Calculated properties

Task: estimate the DFT-HSE06 result for HfSiO4 [I41/amd] (+2% biaxial strain in the (110) plane).
Answer: theoretical electronic band gap 7.04 eV
When unstrained HfSiO4 (amorphous) is measured, the band gap is 6.0 eV.

Task: estimate the DFT-HSE06 result for AuCa4 [Pm-3m, no. 221].
Answer: theoretical electronic band gap 0.00 eV

Task: estimate the DFT-PBEsol result for MoN2 [P-6m2].
Answer: theoretical electronic band gap 1.02 eV

Q: What does GLLB-SC give for delafossite CuYO2 [R-3m, no. 166] ((0001)-plane biaxial strain: +1.6%)?
A: The theoretical electronic band gap is 4.97 eV.
Measurements on unstrained CuYO2 (phase not stated) find an optical gap of 3.5 eV.

Task: estimate the DD-r2SCANH result for SrAgO2 [C2/m].
Answer: theoretical electronic band gap 1.44 eV

Task: estimate the DFT-HSE06 result for InCu3Pd2 [P-62m, no. 189].
Answer: theoretical electronic band gap 0.00 eV

Q: What does DFT-HSE06 give for Au2HgGeTe4 [I-42m] (on the lattice of Au2HgSiTe4)?
A: The theoretical electronic band gap is 0.00 eV.

Q: What does M11 give for SrNa4As2 [R-3m, no. 166]?
A: The theoretical electronic band gap is 4.94 eV.

Q: What does DFT-HSE06 give for SnGaRh6 [Cmmm, no. 65]?
A: The theoretical electronic band gap is 0.00 eV.

Task: estimate the DFT-HSE06 result for NbGaO4 [C2/m, no. 12] ((010)-plane biaxial strain: +3%).
Answer: theoretical electronic band gap 5.26 eV

Q: What does DFT-HSE06 give for Pt2Mo-type MoNi2 [Immm] (-4.5% biaxial strain in the (001) plane)?
A: The theoretical electronic band gap is 0.00 eV.

Q: What does DFT-r2SCAN give for ZnAlBSe4 [I-4]?
A: The theoretical electronic band gap is 2.82 eV.

Task: estimate the DFT-PBEsol result for Li3Ti3Ir3SnSi2 [Imm2] (+2.25% biaxial strain in the (100) plane).
Answer: theoretical electronic band gap 0.90 eV

Task: estimate the DFT-HSE06 result for InS [Pnnm] (+1.6% biaxial strain in the (001) plane) (remark: doubtful: the result may owe much to the strain of another method's geometry).
Answer: theoretical electronic band gap 2.22 eV
In the lab, unstrained InS (orthorhombic, Pnnm) shows a band gap of 1.9 eV.

Q: What does optB88-vdW give for Y2InSn [Amm2]?
A: The theoretical electronic band gap is 0.00 eV.

Q: What does DFT-PBEsol give for Pt6Y2B [Fm-3m, no. 225] (cell parameters taken from Y2Ni6B)?
A: The theoretical electronic band gap is 0.00 eV.

Q: What does HISS give for Zn4Cd4S5Se3 [R3m, no. 160] (cell parameters taken from Mg4Zn4S5Se3)?
A: The theoretical electronic band gap is 2.25 eV.

Task: estimate the evGW0@PBEsol result for CaGeSeO6 [P312, no. 149].
Answer: theoretical electronic band gap 5.75 eV

Q: What does DFT-HSE06 give for NiVSi [Imma, no. 74]?
A: The theoretical electronic band gap is 0.00 eV.

Task: estimate the DFT (LDA) result for α-SrSiO3 [C2/c].
Answer: theoretical electronic band gap 4.61 eV

Q: What does DFT-r2SCAN give for CaH4O2Br2 [C2/m, no. 12]?
A: The theoretical electronic band gap is 5.38 eV.

Q: What does DFT-PBEsol give for AlGa5P4Sb2 [Pmm2, no. 25] (+1.5% biaxial strain parallel to (001), zero out-of-plane strain)?
A: The theoretical electronic band gap is 0.28 eV.

Task: estimate the DFT-HSE06 result for SrPbF6 [R-3] (on the lattice of SrSnF6).
Answer: theoretical electronic band gap 6.23 eV

Q: What does TASK give for Be4SO3 [Cm, no. 8]?
A: The theoretical electronic band gap is 4.22 eV.